Calculations on tetragonal Ga$_{5}$PtRu$_{4}$ (P4/mmm) with r2SCAN yield a c$_{33}$ of 330.6 GPa, a c$_{44}$ of 90.68 GPa, a ν$_{VRH}$ of 0.331, a longitudinal acoustic velocity (polycrystalline average) of 5.355 km/s, an isotropic aggregate V$_{S}$ of 2.690 km/s and a Debye characteristic temperature from elastic data of 375.4 K.
With PBEsol, we obtain for monoclinic K$_{3}$AsP$_{2}$ (C2/c) (+0.8% axial strain in the [100] direction) (remark: doubtful) an electron effective mass m* of 1.31 m₀.
With HSE06, we obtain for orthorhombic GaCu$_{2}$AgS$_{4}$ (Pmn2$_{1}$) (cell parameters taken from AgCd$_{2}$GaS$_{4}$) a calculated energy band gap of 0.0 eV.
With PBEsol, we obtain for tetragonal CoPd$_{4}$Mg$_{5}$ (P4/mmm) an E$_{f}$ of -0.5 eV atom⁻¹.
Calculations on trigonal Ni$_{3}$Sr$_{2}$ (P$\bar{3}$m1) with SevenNet-l3i5 (machine-learned potential) yield a B$_{0}$ of 57 GPa.
Calculations on tetragonal Sn$_{2}$RhNiLa (P4/nmm) (-3% equibiaxial strain in (001)) with PBEsol yield a total energy per atom referenced to zero strain of 17.81 meV atom⁻¹ and a mean in-plane normal stress in the tension-positive convention of -4.735 GPa.
With r2SCAN, we obtain for rhombohedral NiCoTi$_{2}$Si$_{2}$ (R3m) (+2% equibiaxial strain in (0001)) a lattice parameter along the a axis of 3.931 Å, a unit cell dimension c of 19.85 Å, a D$_{calc}$ of 5.055 g cm⁻³, an average nearest-neighbor distance ⟨d$_{NN}$⟩ of 2.357 Å, a shortest center-to-vertex distance in the Ni coordination polyhedron of 2.352 Å and a longest Ni–X distance (X = first-shell neighbor) of 2.414 Å.
With PBEsol+DMFT, we obtain for Nd2CuO4 (I4/mmm) a long-time d-shell moment in the paramagnet (maximum over sites) of 0.175 Bohr magnetons, a largest equal-time local magnetic moment of any d shell of 0.764 Bohr magnetons and a mass enhancement m*/m of 1.688.
With PBEsol, we obtain for hexagonal NiCo$_{4}$Fe (P6/mmm) a B$_{0}$ of 227 GPa.
With BEEF-vdW, we obtain for tetragonal ordered Sn$_{0.5}$Ge$_{0.5}$Si$_{2}$N$_{4}$ (I$\bar{4}$) a B$_{0}$ of 213 GPa.
Calculations on Ba2CoZnO2S2 (P3m1) (on the lattice of Sr2CoZnO2S2) with B3PW91 yield a maximum atom-resolved spin moment of 2.526 Bohr magnetons and a median ħω of optical transitions of 9.636 eV.
Calculations on tetragonal ordered NaTa$_{0.25}$Nb$_{0.75}$N$_{2}$ (P$\bar{4}$) with SevenNet-l3i5 (machine-learned potential) (remark: without LO-TO splitting) yield an ω$_{max}$(Γ) of 886 cm⁻¹.